DFT results

GaAs (space group F$\bar{4}$3m, no. 216), periodically ordered alloy containing 1 Se_As per 8 As lattice sites, cell formula Ga$_8$As$_7$Se, SG F$\bar{4}$3m, charge 0, tensile axis [111], other σ$_{ij}$ = 0; DFT (r2SCAN); separation of the gallium–selenium neighbours most extended by the load at 12.5% applied tensile strain 2.971 angstrom; separation of the gallium–selenium neighbours most extended by the load at 13.2% applied tensile strain 3.114 angstrom; separation of the gallium–selenium neighbours most extended by the load at 13.8% applied tensile strain 3.173 angstrom; separation of the gallium–selenium neighbours most extended by the load at 14.4% applied tensile strain 3.358 angstrom; separation of the gallium–selenium neighbours most extended by the load at 15% applied tensile strain 3.549 angstrom